DFT results

amorphous InGaZnO4, In atom (bonded to 5 O and 1 H; to 6 O without the defect; 1.90 Å from the defect) at interstitial H (charge -1; as H on metal; nearest metals Zn at 1.6 Å, In at 1.9 Å, Zn at 2.5 Å, Ga at 3.5 Å and Ga at 3.5 Å)
functional: LAK on r²SCAN geometries
remark: such values missed their lab check, which had only other elements; a learned potential made the glass; usually not the lowest form at this charge
¹¹⁵In NMR quadrupolar coupling parameter C_Q: 54 MHz

diamond cubic Si (space group Fd-3m), Ba on Si's site, charge +1, 1 unpaired electron, Ba relaxed off the site
functional: DFT (r2SCAN)
remark: rough, as an atom is too loosely held to be harmonic
smallest eigenvalue of the on-site force-constant matrix of Ba: 2.8 eV/Å²
on-site IFC of Ba (intermediate axis): 5.8 eV/Å²
on-site IFC of Ba (stiffest axis): 8.2 eV/Å²

Ge (space group Fd-3m), ordered alloy with Al on 1 of 16 Ge sites, neutral Ge15Al cell of symmetry F-43m, in shear on (111) along [11-2], other stresses relaxed
functional: DFT (r2SCAN)
Cauchy shear stress τ under 21% shear deformation: 5.67 GPa
Cauchy shear stress τ under 24.5% shear deformation: 5.99 GPa
Cauchy shear stress τ under 28% shear deformation: 6.09 GPa
Cauchy shear stress τ under 31.5% shear deformation: 6.09 GPa
Cauchy shear stress τ under 35% shear deformation: 5.96 GPa

reaction Rh(acac)(cod)* → Rh(CH3C(O)CHC(CH2)O)(cod)* + H* on Rh(111) precovered with 11.4 Al per nm², 1.57 nm² cell, acac: acetylacetonate, cod: 1,5-cyclooctadiene
functional: r²SCAN+rVV10//rev-vdW-DF2
remark: the same calculation in rev-vdW-DF2 missed its lab check on clean surfaces' barriers; the layer has a lower arrangement that the search missed; the surface itself rearranges; the search may have missed a lower arrangement of the layer; the slab's lower magnetic state isn't used; it binds differently on the clean surface
coverage-induced shift of the transition-state energy from its clean-surface value, both relative to the gas phase: -0.21 eV

interstitially incorporated Sb in amorphous Ru46W28N26, atom relaxed after insertion at the largest voids, unweighted mean over sites
functional: PBEsol on r²SCAN geometries
remark: not checked against measurements; a learned potential made the glass; an estimate, as the glass settled further at some sites
E_sol (ref. bulk Sb): 0.59 eV

Al2Sc (space group #227), unsupported (110) film with a thickness of 0.36 nm, made, 3 atomic planes, both outermost planes Al, [001] transport at 300 K
functional: DFT (r2SCAN)
remark: not checked against measurements; magnetic here, unlike the bulk, perhaps spuriously
G_ball/W (ΔEF = -0.2 eV): 2.73 G₀/nm
G_ball/W (ΔEF = -0.1 eV): 2.52 G₀/nm
G_ball/W (ΔEF = +0.1 eV): 2.27 G₀/nm
G_ball/W (ΔEF = +0.2 eV): 2.13 G₀/nm

breaking of the Ge-O bond in a cluster model of GeO, Ge(OH)-OGeOH, on reaction with HCl in the aqueous phase, associative route in 1 M pre-associated etchant with 3 extra explicit solvent waters
functional: ωB97M-V/SMD//B3LYP-D4
remark: this method missed its lab check; no saddle was found, so a constrained structure stands in for it
Gibbs free energy of the first transition state (Ge-O bond formation) relative to the separated reactants at 25 °C: 13.0 kJ mol⁻¹

the aqueous equilibrium [Cu(H2O)4]⁺ + C10H8N2 ⇌ [Cu(C10H8N2)(H2O)2]⁺ + 2 H2O, ligand, in any protonation state: 2,2′-bipyridine
functional: ωB97M-V/C-PCM//B3LYP-D4 with no outer waters
remark: the same calculation in ωB97M-V/SMD missed its lab check
lg K for complex formation at 25 °C: 11.2

wurtzite gallium mononitride (space group #186), vacancy-Mn pair (V_Ga–Mn_Ga), charge +2, spin 5/2, about Cs symmetry, nucleus: Ga with 4 N at 1.93 to 1.94 Å, 4.53 Å from the atom with the most spin, mean of 2 alike
functional: PBEsol on HSE06 geometries
remark: a state with opposed spins is lower; the ground state is unsure; not a gapped ground state in this method; the isotropic part lacks core polarization
isotropic hf interaction constant a of ⁶⁹Ga: -18.7 MHz
⁶⁹Ga anisotropic hyperfine parameter b (A∥ = a + 2b): -0.39 MHz

OH adsorbed on AlN(10-10), with one F on each top Al and one H on each top N, molecular adsorption, coverage 1.08 nm⁻²
functional: RPBE-D3//r²SCAN+rVV10
remark: not checked against measurements; a bond of the surface opens
energy of adsorption, negative when adsorption is favorable: -0.46 eV

a-In-Ga-O (cation ratio In:Ga = 1:1), O atom (bonded to 1 In and 2 Ga; 2.88 Å from the defect) at interstitial H (charge -1; as a hydroxyl; nearest metals Ga at 2.3 Å, In at 2.6 Å, In at 2.7 Å, Ga at 2.7 Å and Ga at 2.7 Å)
functional: DFT (r2SCAN)
remark: such values missed their lab check; a learned potential made the glass; metals trap two of the electrons, and in HSE06 such forms are almost never as stable as charge +1; includes a lasting rearrangement of the glass
nuclear quadrupole coupling constant C_Q of ¹⁷O: 6.06 MHz
quadrupolar asymmetry parameter ηQ: 0.44

a Si vacancy near the interface of Al2O3 on 4H-SiC(0001), 5.9 Å into the 4H-SiC from interface 1, the Si face, (0001), of 4H-SiC against Al2O3, at a site bonded to 4 C
functional: hybrid DFT (HSE06)
remark: one site in one model; the defect moves or rebonds away from this site; this method missed its lab check
C-13 A_iso for the atom with the most unpaired spin in the 0 charge state: 62.5 MHz

amorphous In-Ga oxide (In:Ga = 3:1), O atom (bonded to 4 In; 3.89 Å from the defect) at an O vacancy with one H 3.2 Å away (charge -1; as H on metal; the missing O was bonded to 4 In; the metals nearest to the vacant site are In at 1.8 Å, In at 1.8 Å, In at 2.4 Å, In at 3.8 Å and In at 3.8 Å)
functional: LAK on r²SCAN geometries
remark: such values missed their lab check; a learned potential made the glass; metals trap two of the electrons, and in HSE06 such forms are almost never as stable as charge +1; the sign means little, as η is near 1
nuclear quadrupole coupling constant C_Q of ¹⁷O: 2.04 MHz

Si-N bond-breaking reaction in wet etching of silicon nitride by aqueous F⁻ (cluster model SiF3-NHSi(OH)3), 3 extra explicit H2O, [etchant] = 1 M, associative pathway
functional: r²SCAN-D4/SMD//B3LYP-D4
remark: this method missed its lab check; ωB97M-V's Si-N barriers are far below those from measured etch rates
Gibbs energy of activation at 25 °C taken as the largest increase from the reactants or any preceding minimum: 36.3 kJ mol⁻¹
log10 of the reaction rate per bond in 1/s from the Eyring equation at 25 °C with 1 M etchant: 6.4

Ni(CH2CHCH2)2/NiAl(110) adsorption system (Al/Ni-terminated, 12.8 Al/nm² preadsorbed), cell cross-section 0.94 nm^2
functional: rev-vdW-DF2
remark: this method missed its lab check on clean surfaces; the surface itself rearranges; it binds differently on the clean surface
change in adsorption energy relative to the clean surface (positive = weaker binding): -1.03 eV

monoclinic hafnium dioxide, Zr-S pair (Zr_Hf–S_O), charge +2, on the O site with 3 Hf at 2.04 to 2.14 Å, atom: O with 1 S at 1.71 Å, 2 Hf at 2.15 to 2.24 Å and 1 Zr at 2.28 Å, 1.7 Å from the defect
functional: HSE06 ΔSCF on r²SCAN geometries
remark: such values missed their lab check
O 1s binding energy shift with respect to the corresponding site in the pristine bulk: 2.64 eV
O 1s XPS chemical shift vs. the mean of all oxygen sites in the defect-free crystal: 2.39 eV

interstitial Be in porous organosilicate glass (SiCOH) (methyl:Si ratio 2:3), in charge state 0, mean value across supercells
functional: DFT (r2SCAN)
remark: not checked against measurements; the glass is a bond-switching model; a saddle is unconfirmed; a lower path may be missing
Em (10 Å, from lowest-energy site): 2.88 eV

4H-SiC (space group P63mc), Pt on Si's site, 4H polytype, hexagonal (h) Si site, charge -1, 3 unpaired electrons
functional: r²SCAN + T-matrix
remark: not checked against measurements; the defect's scattering is probably a little low; a charged defect's resonance can depend on the cell's size; leaves out scattering by the defect's spin or reorientation
lowest resonant phonon-scattering frequency, sharp or broad, from the scattering phase shifts: 3.0 THz

clean Pd(111) surface, N atom (in C6H14NSi; bonded to 2 C and Si) of reacted SiH3(NiPr2) (split into C6H14NSi (on Pd) and 3 × H (on Pd)), 0.95 nm⁻² coverage
functional: PBEsol ΔSCF on r²SCAN+rVV10 geometries
remark: its lab check passed, but had no case like this; other products may be lower
N 1s core-level binding energy (CLBE, Fermi-level reference, aligned to one measured peak): 398.08 eV

an NbOI2-type monolayer of NbOI2, at +4% strain along the halogen-bridged axis with the other axis held, relaxed from a polar start
functional: HSE06 on r²SCAN+rVV10 geometries
remark: not checked against measurements
computed bandgap: 1.67 eV

aqueous reaction ZrF3-OSi(OH)3 + F⁻ (Zr–O cleavage, Zr silicate cluster model), with 3 extra explicit water molecules and 1 M etchant, route where the new group first attaches to the metal
functional: PBE0-D3(BJ)/SMD//B3LYP-D4
remark: this method missed its lab check; the change with temperature is unreliable; rough, as its top isn't a saddle; the metal has fewer neighbors than in many solids, so may react far more easily than its film; the metal may hold too few waters; ωB97M-V's barriers on metals are below measured ones; forms with a further bridge, which can be much lower, were left out
log10 of the reaction rate per bond in 1/s from the Eyring equation at 80 °C with 1 M etchant: 6.5

C96H54 model of a-C:H at 36 at% H, reaction C=C + HCl → C(Cl)-CH of one molecule with one C=C bond, at one 1.32 Å bond picked as typical, with the attacked C bonded to 3 C, and the double bond's other C to 1 H and 2 C at angles of 117° and 122° to the bond, before the molecule comes
functional: r²SCAN+rVV10
remark: the glass is a bond-switching model
Bader charge on the attacked C atom: -0.22 e
Bader charge of the other carbon atom of the double bond: 0.14 e

zirconium(IV) silicate (space group #141), N-F pair (N_O–F_O), charge +1, spin 1/2, about Cs symmetry, nucleus: Zr with 6 O at 2.07 to 2.25 Å, 1 N at 2.22 Å and 1 F at 2.61 Å, 2.22 Å from the atom with the most spin
functional: PBEsol on HSE06 geometries
remark: the isotropic part lacks core polarization
⁹¹Zr anisotropic hyperfine coupling constant b (A∥ = a + 2b): 0.85 MHz

hydroxylated (111) surface of bixbyite-type In2O3 with a bridging OH coverage of 3.4 nm⁻², surface In atom (bonded to 5 O; 1.3 Å below the adsorbate-free surface's top heavy atom) beside reacted SiMe3Cl (split into C3H9Si (on O) and Cl (on In)), 0.56 nm⁻² coverage
functional: r²SCAN on r²SCAN+rVV10 geometries
remark: other products may be lower
atoms-in-molecules (AIM) charge on In in the ground state: 1.93 e
Bader charge on In in the core-hole state, including the charge of the hole: 2.35 e

α-aluminium oxide (space group #167), Zn-Zn pair (Zn_Al–Zn_Al), charge -1, spin 1/2, about C1 symmetry, nucleus: Al with 6 O at 1.86 to 1.97 Å, 1.86 Å from the atom with the most spin
functional: r²SCAN on HSE06 geometries
remark: HSE06, which gave the structure, may spread the hole too far; the isotropic part lacks core polarization
a_iso(²⁷Al): -10.4 MHz
axial part b of the aluminum-27 hyperfine interaction (A∥ = A_iso + 2b): 0.50 MHz

boron monoarsenide (space group #216), stretched equally in all directions within (100), thickness unconstrained
functional: RPBE
in-plane Cauchy stress (σ1 + σ2)/2 under 24% biaxial strain: 26.6 GPa
in-plane Cauchy stress (σ1 + σ2)/2 under 26% biaxial strain: 26.4 GPa
in-plane Cauchy stress (σ1 + σ2)/2 under 28% biaxial strain: 13.8 GPa

the gas-phase ligand exchange MoBr4 + SiCl4 → MoBr3Cl + SiBrCl3
functional: transition-state theory with Eckart tunneling on ωB97M-V//ωB97X-D3(BJ)
remark: not checked against measurements; a lower saddle may exist
log₁₀ reaction probability per collision (100 °C, high-pressure limit): -20.9
log₁₀ reaction probability per collision (200 °C, high-pressure limit): -17.5
log₁₀ reaction probability per collision (300 °C, high-pressure limit): -15.4
log₁₀ reaction probability per collision (400 °C, high-pressure limit): -13.8

baddeleyite (zirconium oxide), Ge-C pair (Ge_Zr–C_O), charge +1, spin 1/2, on the O site with 4 Zr at a mean 2.21 Å, about C1 symmetry, nucleus: O with 3 Zr at 2.09 to 2.18 Å, 2.73 Å from the atom with the most spin
functional: r²SCAN on HSE06 geometries
remark: this charge is never the stable one; in a test radical the isotropic part was over 25% off the all-electron value
a_iso(¹⁷O): -11.1 MHz
axial component of the ¹⁷O hyperfine tensor, (A∥ − A_iso)/2: -3.22 MHz

the reaction AlH3(N(CH3)3)* → AlH3* + N(CH3)3* on Pt(111)
functional: harmonic transition-state theory on RPBE//rev-vdW-DF2
remark: the path may rise further; it probably has a faster way to split; only an estimate, as no saddle converged; further bonds break past the saddle
log10 kb (s⁻¹ per site, unit coverages) at 300 °C: -7.5
common logarithm of the reaction probability per molecule striking the surface from the gas at 300 °C: -9.6

interstitial O near the a-SiO2/a-InGaZnO4 interface in structure model 2, 4.0 Å deep in a-InGaZnO4 from interface 2, coordination 2 In + 1 Zn (q = +1), 2 In + 1 Zn (q = -2)
functional: HISS
remark: one site in one model; shallow levels aren't counted; the defect moves or rebonds away from this site
equilibrium charge state for EF = E_VBM of a-InGaZnO4: 1 e
equilibrium charge state at EF = EC in a-InGaZnO4: -2 e

Mn diffusion along the Σ9 (111)/(-1-15)[1-10] asymmetric tilt grain boundary in fcc Cu
functional: DFT (r2SCAN)
remark: this method missed its lab check; metastable, as the host can rebuild around the defect
relative stability of the Mn_Cu–V_Cu pair (energy above the most stable Mn state there): 0.73 eV
energy difference between the Mn interstitial or interstitialcy and the most stable state of Mn there: 1.06 eV

interstitial O near the interface of SiO2 on the polar faces of Al0.25Ga0.75N, 0.3 Å into the amorphous SiO2 from interface 2, the N face, (000-1), of Al0.25Ga0.75N against SiO2, bonded to 1 Ga + 1 O + 1 Si at charge +2, bonded to 1 Ga + 1 Si at charge -2
functional: HISS
remark: one site in one model; the defect moves or rebonds away from this site; not converged with the cell's size; an unsure charge correction; its depth differs with its charge; the same calculation in HSE06 missed its lab check
0/-2 trap level above the Al0.25Ga0.75N valence band edge: 2.41 eV